DFT results

## tetragonal Ni2CaSi2 [I4/mmm]
DFT-r2SCAN results
relative increase in electrical resistivity with temperature at 300 K: 0.38 % per K
specific electrical resistance at 77 K: 1.7 μΩ·cm
8 nm wire resistivity at 300 K along the best of three axes: 22 μΩ·cm
electronic mean free path λ at T = 300 K weighted by contribution to the current: 7.9 nm
Drude relaxation time at 300 K: 12 fs
electronic thermal conductivity from the Wiedemann–Franz law at 300 K: 56 W/mK

## orthorhombic NiSmGe3 [Cmmm]
DFT-r2SCAN results
relative increase in electrical resistivity with temperature at 300 K: 0.35 % per K
specific electrical resistance at 77 K: 5.4 μΩ·cm
8 nm wire resistivity at 300 K along the best of three axes: 38 μΩ·cm
electronic mean free path λ at T = 300 K weighted by contribution to the current: 8.0 nm
Drude relaxation time at 300 K: 10 fs
electronic thermal conductivity from the Wiedemann–Franz law at 300 K: 25 W/mK

## orthorhombic Zn6YCa5 [Cmmm]
DFT-r2SCAN results
relative increase in electrical resistivity with temperature at 300 K: 0.35 % per K
specific electrical resistance at 77 K: 5.0 μΩ·cm
8 nm wire resistivity at 300 K along the best of three axes: 39 μΩ·cm
electronic mean free path λ at T = 300 K weighted by contribution to the current: 5.8 nm
Drude relaxation time at 300 K: 8.6 fs
electronic thermal conductivity from the Wiedemann–Franz law at 300 K: 29 W/mK

## hexagonal CuScGe [P-62m]
DFT-r2SCAN results
relative increase in electrical resistivity with temperature at 300 K: 0.38 % per K
specific electrical resistance at 77 K: 5.2 μΩ·cm
8 nm wire resistivity at 300 K along the best of three axes: 44 μΩ·cm
electronic mean free path λ at T = 300 K weighted by contribution to the current: 15 nm
Drude relaxation time at 300 K: 37 fs
electronic thermal conductivity from the Wiedemann–Franz law at 300 K: 19 W/mK